Calculated properties

Task: estimate the CCSD(T)//ωB97X-D3(BJ) result for the gas-phase dissociative electron attachment e⁻ + InH2(NEt2) → InH(NEt2) + H⁻ (remark: not checked against measurements).
Answer: 0 K thermochemical limit for the reaction 2.32 eV

Q: What does B2GP-PLYP-D3(BJ)//ωB97X-D3(BJ) give for the gas-phase ion-pair formation e⁻ + Al(MeCp)Me → Al(MeCp)⁺ + CH3⁻ + e⁻ (remark: not checked against measurements)?
A: The 0 K thermochemical limit for the reaction is 8.48 eV.

Q: What does ωB97M-V//ωB97X-D3(BJ) give for the gas-phase DEA reaction GeH2(PH3) + e⁻ → GeH(PH3)⁻ + H (remark: not checked against measurements; a ground state's spin is unsure)?
A: The 0 K thermochemical limit for the reaction is 2.39 eV.

Q: What does r2SCAN-D4//ωB97X-D3(BJ) give for the gas-phase dissociative ionization e⁻ + Fe(C2Me2)(CO)3 → Fe(CO)3⁺ + MeC≡CMe + 2 e⁻ (C2Me2: 2-butyne) (remark: not checked against measurements)?
A: The 0 K thermochemical limit for the reaction is 9.95 eV.

Q: What does B2GP-PLYP-D3(BJ)//ωB97X-D3(BJ) give for the reaction ScFCl2(g) + e⁻ → ScFCl⁺(g) + Cl(g) + 2e⁻ (remark: not checked against measurements)?
A: The 0 K thermochemical limit for the reaction is 12.33 eV.

Task: estimate the B2GP-PLYP-D3(BJ)//ωB97X-D3(BJ) result for dissociative ionization of gaseous HfCl3(OAc) into HfCl2(OAc) + Cl⁺ + 2 e⁻ by electron impact (remark: not checked against measurements).
Answer: 0 K thermochemical limit for the reaction 18.15 eV

Q: What does CCSD(T)//ωB97X-D3(BJ) give for the gas-phase dissociative ionization e⁻ + InH(NMe3) → In(NMe3)⁺ + H + 2 e⁻ (remark: not checked against measurements)?
A: The 0 K thermochemical limit for the reaction is 7.34 eV.

Task: estimate the B2GP-PLYP-D3(BJ)//ωB97X-D3(BJ) result for dissociative ionization of gaseous MoOS2 into MoS2 + O⁺ + 2 e⁻ by electron impact (remark: not checked against measurements; spin-contaminated).
Answer: 0 K thermochemical limit for the reaction 19.91 eV

Task: estimate the ωB97M-V//ωB97X-D3(BJ) result for the gas-phase dissociative ionization e⁻ + AlHCl → AlH + Cl⁺ + 2 e⁻ (remark: not checked against measurements).
Answer: 0 K thermochemical limit for the reaction 16.51 eV

Q: What does B2GP-PLYP-D3(BJ)//ωB97X-D3(BJ) give for the gas-phase dissociative electron attachment e⁻ + NiCp → Ni⁻ + Cp (remark: not checked against measurements)?
A: The 0 K thermochemical limit for the reaction is 1.89 eV.

Task: estimate the ωB97M-V//ωB97X-D3(BJ) result for the gas-phase dissociative ionization e⁻ + CF2=CFCH=CH2 → CF2CFCHCH⁺ (rearranged) + H + 2 e⁻ (parent molecule: 1,1,2-trifluoro-1,3-butadiene).
Answer: 0 K thermochemical limit for the reaction 11.87 eV

Q: What does ωB97M-V//ωB97X-D3(BJ) give for the gas-phase ion-pair formation e⁻ + SiH2Et → SiHEt⁺ + H⁻ + e⁻ (remark: not checked against measurements)?
A: The 0 K thermochemical limit for the reaction is 10.05 eV.

Task: estimate the B2GP-PLYP-D3(BJ)//ωB97X-D3(BJ) result for the gas-phase dissociative electron attachment e⁻ + SnMe3Br → SnMe2Br⁻ + CH3 (remark: not checked against measurements).
Answer: 0 K thermochemical limit for the reaction 0.48 eV

Task: estimate the ωB97M-V//ωB97X-D3(BJ) result for the gas-phase dissociative ionization e⁻ + Ga(SiMe3)Cl2 → Ga(SiMe3)Cl + Cl⁺ + 2 e⁻ (remark: not checked against measurements).
Answer: 0 K thermochemical limit for the reaction 17.32 eV

Task: estimate the ωB97M-V//ωB97X-D3(BJ) result for the gas-phase dissociative ionization e⁻ + AlMe2(SMe) → AlMe2 + SMe⁺ + 2 e⁻ (remark: not checked against measurements).
Answer: 0 K thermochemical limit for the reaction 13.20 eV

Task: estimate the B2GP-PLYP-D3(BJ)//ωB97X-D3(BJ) result for the reaction GaHBr2(g) + e⁻ → GaBr2⁺(g) + H(g) + 2e⁻ (remark: not checked against measurements).
Answer: 0 K thermochemical limit for the reaction 10.87 eV

Task: estimate the PBE0-D3(BJ)//ωB97X-D3(BJ) result for the gas-phase dissociative electron attachment e⁻ + Si(allyl)H3 → SiH3⁻ + allyl (remark: not checked against measurements).
Answer: 0 K thermochemical limit for the reaction 1.57 eV

Q: What does r2SCAN-D4//ωB97X-D3(BJ) give for the gas-phase dissociative ionization e⁻ + HfCp(NMe2)3 → HfCp(NMe2)2 + NMe2⁺ + 2 e⁻ (remark: not checked against measurements; a ground state's spin is unsure; the ion is taken intact, though it has a lower isomer)?
A: The 0 K thermochemical limit for the reaction is 12.26 eV.

Q: What does ωB97M-V//ωB97X-D3(BJ) give for the gas-phase dissociative ionization e⁻ + La(tBu)Cl2 → LaCl2⁺ + tBu + 2 e⁻ (remark: not checked against measurements)?
A: The 0 K thermochemical limit for the reaction is 8.44 eV.

Q: What does B2GP-PLYP-D3(BJ)//ωB97X-D3(BJ) give for the gas-phase ion-pair formation e⁻ + SnMe(OMe)3 → SnMe(OMe)2⁻ + OCH3⁺ (rearranged) + e⁻ (remark: not checked against measurements)?
A: The 0 K thermochemical limit for the reaction is 8.06 eV.

Task: estimate the ωB97M-V//ωB97X-D3(BJ) result for the gas-phase dissociative electron attachment e⁻ + BMe2(OEt) → BMe2 + OEt⁻ (remark: not checked against measurements).
Answer: 0 K thermochemical limit for the reaction 4.29 eV

Task: estimate the r2SCAN-D4//ωB97X-D3(BJ) result for the gas-phase dissociative ionization e⁻ + MgEt(NH2) → Mg(NH2) + C2H5⁺ + 2 e⁻ (remark: not checked against measurements).
Answer: 0 K thermochemical limit for the reaction 10.39 eV

Q: What does PBE0-D3(BJ)//ωB97X-D3(BJ) give for the gas-phase ion-pair dissociation e⁻ + NiI2 → NiI⁺ + I⁻ + e⁻ (remark: not checked against measurements; a ground state's spin is unsure)?
A: The 0 K thermochemical limit for the reaction is 8.01 eV.

Task: estimate the PBE0-D3(BJ)//ωB97X-D3(BJ) result for the gas-phase dissociative ionization e⁻ + CpH → C5H5⁺ (SMILES [C]1=CCC=C1) + H + 2 e⁻ (parent molecule: cyclopentadiene).
Answer: 0 K thermochemical limit for the reaction 12.98 eV